| Compound | Space group | System | Functional | Volume [Å³ per atom] |
|---|---|---|---|---|
| YSO | Cmce, orthorhombic | - | r²SCAN | 16.6 |
| NbCr2C2 | R-3m, rhombohedral | -0.75% uniaxial strain along [1-100] | r²SCAN | 10.5 |
| MgLaYAl | F-43m, cubic | - | HISS | 27.1 |
| ZrV2GaN | Cmcm, orthorhombic | - | PET-OMat-S (machine-learned potential) | 13.7 |